First-principles data

| crystal | symmetry | system | theory | result |
|---|---|---|---|---|
| BaFe$_{2}$C$_{2}$ | I4/mmm, No. 139 | under biaxial strain of -3% in the (001) plane | LDA (VWN) | N(E) within ~0.2 eV of E$_{F}$ 0.876 states/eV per atom |
| MgNi$_{2}$Al | P4/mmm, No. 123 | - | mBEEF | N(E) within ~0.2 eV of E$_{F}$ 0.492 states/eV per atom; Fermi velocity averaged over the Fermi surface 4.983 10⁵ m/s |
| Ta2NbSi | Ama2 | -0.5% biaxial strain in the (010) plane | HSE03+SOC | N(E) within ~0.2 eV of E$_{F}$ 0.898 states/eV per atom; total energy per atom referenced to zero strain 0.784 meV per atom; direction-averaged in-plane stress σ$_{ip}$ (positive for tension) -1.487 GPa |
| Cu$_{2}$STe | I$\bar{4}$2d, No. 122 | - | r²SCAN | N(E) within ~0.2 eV of E$_{F}$ 0.667 states/eV per atom |
| A15 Mo3Sn | Pm-3n | - | GGA-PBEsol | N(E) within ~0.2 eV of E$_{F}$ 0.597 states/eV per atom |
| MoRu2Ni | P4/mmm | - | GGA-PBEsol | N(E) within ~0.2 eV of E$_{F}$ 0.682 states/eV per atom; Fermi velocity averaged over the Fermi surface 4.511 10⁵ m/s; Hill-averaged shear modulus G$_{H}$ 158.7 GPa; aggregate Young's modulus Y (VRH) 405.6 GPa; elastic constant C$_{11}$ 470.1 GPa; elastic constant C$_{12}$ 194.1 GPa |
| BaRh2B2 | I4/mmm | - | GGA-PBEsol | N(E) within ~0.2 eV of E$_{F}$ 0.255 states/eV per atom; ħω_p (directional average) 3.147 eV; ω$_{p}$ (basal plane) 3.423 eV; ħω_p,c 2.503 eV; orientation-averaged ρλ product 27.58 10⁻¹⁶ Ω m²; product of resistivity and electron mean free path in the ab plane 23.62 10⁻¹⁶ Ω m² |
| Ti$_{2}$Ru$_{4}$AgAl$_{3}$ | P4mm, No. 99 | - | MVS | N(E) within ~0.2 eV of E$_{F}$ 0.393 states/eV per atom |
| Ti$_{2}$Li | I4/mmm, No. 139 | - | GGA-PBEsol | N(E) within ~0.2 eV of E$_{F}$ 0.776 states/eV per atom; Fermi velocity averaged over the Fermi surface 3.015 10⁵ m/s |
| Zr$_{4}$CN | Cmmm, No. 65 | - | r²SCAN+D3(BJ)-ATM | N(E) within ~0.2 eV of E$_{F}$ 0.571 states/eV per atom |
| rock-salt TiN | Fm-3m | - | r²SCAN-L | N(E) within ~0.2 eV of E$_{F}$ 0.433 states/eV per atom; Fermi velocity averaged over the Fermi surface 6.844 10⁵ m/s |
| AlHfIr$_{2}$ | Fm$\bar{3}$m, No. 225 | - | rev-vdW-DF2 | N(E) within ~0.2 eV of E$_{F}$ 0.914 states/eV per atom; Fermi velocity averaged over the Fermi surface 3.014 10⁵ m/s |
| Ti$_{2}$CGe MAX phase | - | under biaxial strain of +0.5% in the (10$\bar{1}$0) plane | HSE03 | N(E) within ~0.2 eV of E$_{F}$ 0.314 states/eV per atom; total energy per atom referenced to zero strain 0.796 meV per atom; direction-averaged in-plane stress σ$_{ip}$ (positive for tension) 1.922 GPa |
| YMgPd$_{6}$ | P4/mmm, No. 123 | - | HSE | N(E) within ~0.2 eV of E$_{F}$ 0.514 states/eV per atom |
| TiPdAl | P6$_{3}$/mmc, No. 194 | - | vdW-DF3-opt1 | N(E) within ~0.2 eV of E$_{F}$ 0.741 states/eV per atom |
| Sr2AgZn | Fm-3m | - | revTPSS | N(E) within ~0.2 eV of E$_{F}$ 0.824 states/eV per atom; Fermi velocity averaged over the Fermi surface 5.171 10⁵ m/s |
| TaMoN$_{2}$ | Pmn2$_{1}$, No. 31 | - | HSE12s+SOC | N(E) within ~0.2 eV of E$_{F}$ 0.345 states/eV per atom |
| AgTe$_{2}$S | Cm, No. 8 | - | r²SCAN | N(E) within ~0.2 eV of E$_{F}$ 0.328 states/eV per atom; Fermi velocity averaged over the Fermi surface 4.951 10⁵ m/s; ħω_p (directional average) 3.000 eV; orientation-averaged ρλ product 30.83 10⁻¹⁶ Ω m² |
| MgTiCuZn | F-43m | - | DFT-LDA | N(E) within ~0.2 eV of E$_{F}$ 0.512 states/eV per atom; Fermi velocity averaged over the Fermi surface 4.255 10⁵ m/s |
| Cu$_{2}$SnTe$_{3}$ | Imm2, No. 44 | under biaxial strain of +1% in the (010) plane | r²SCAN | N(E) within ~0.2 eV of E$_{F}$ 0.105 states/eV per atom; total energy per atom referenced to zero strain 1.747 meV per atom; direction-averaged in-plane stress σ$_{ip}$ (positive for tension) 0.958 GPa |
| Nb$_{5}$In$_{3}$ | Cmmm, No. 65 | - | HISS | N(E) within ~0.2 eV of E$_{F}$ 0.430 states/eV per atom |
| HfCuSi2 | P4/nmm | +1.2% biaxial strain in the (001) plane | DFT-LDA | N(E) within ~0.2 eV of E$_{F}$ 0.412 states/eV per atom |
| LiRh$_{2}$NiC | P4/mmm, No. 123 | lattice parameters set to MgRh$_{2}$NiC values | GGA-PBEsol | N(E) within ~0.2 eV of E$_{F}$ 0.867 states/eV per atom; largest atomic spin magnetic moment 0.000 μ_B |
| NiAg$_{3}$In$_{2}$ | Pm, No. 6 | lattice parameters set to AuAg$_{3}$In$_{2}$ values | SOGGA11 | N(E) within ~0.2 eV of E$_{F}$ 0.426 states/eV per atom |
| TiRh$_{3}$ | P6$_{3}$/mmc, No. 194 | - | GGA-PBEsol | N(E) within ~0.2 eV of E$_{F}$ 0.846 states/eV per atom |
| WAl$_{2}$ | Cmcm, No. 63 | - | HSE12s | N(E) within ~0.2 eV of E$_{F}$ 0.174 states/eV per atom |
| Ba$_{2}$CuAl$_{2}$ | R$\bar{3}$m, No. 166 | - | HSE | N(E) within ~0.2 eV of E$_{F}$ 0.708 states/eV per atom; elastic constant C$_{11}$ 63.32 GPa; elastic constant C$_{12}$ 16.50 GPa; elastic constant C$_{13}$ 1.61 GPa; elastic constant C$_{33}$ 33.26 GPa; elastic constant C$_{44}$ -5.24 GPa |
| BaSrPt$_{2}$Ga$_{2}$Sn$_{4}$ | Amm2, No. 38 | - | GGA-PBEsol | N(E) within ~0.2 eV of E$_{F}$ 0.322 states/eV per atom |
| PtPd3 | Pmm2 | - | GGA-PBEsol | N(E) within ~0.2 eV of E$_{F}$ 2.175 states/eV per atom; Fermi velocity averaged over the Fermi surface 2.231 10⁵ m/s; ħω_p (directional average) 5.839 eV; orientation-averaged ρλ product 4.865 10⁻¹⁶ Ω m² |
| CoAlGe | P4/nmm | +2% biaxial strain in the (110) plane | HSE | N(E) within ~0.2 eV of E$_{F}$ 0.258 states/eV per atom; degree of spin polarisation around E$_{F}$ -0.73 %; largest atomic spin magnetic moment 0.981 μ_B; total energy per atom referenced to zero strain 9.138 meV per atom; direction-averaged in-plane stress σ$_{ip}$ (positive for tension) 5.154 GPa |
| CaLaPdZn$_{2}$ | Imm2, No. 44 | under biaxial strain of +2.4% in the (100) plane | r²SCAN+SOC | N(E) within ~0.2 eV of E$_{F}$ 0.674 states/eV per atom; total energy per atom referenced to zero strain 7.403 meV per atom; direction-averaged in-plane stress σ$_{ip}$ (positive for tension) 2.053 GPa |
| V$_{6}$CuNi | Pm$\bar{3}$, No. 200 | - | r²SCAN | N(E) within ~0.2 eV of E$_{F}$ 1.470 states/eV per atom |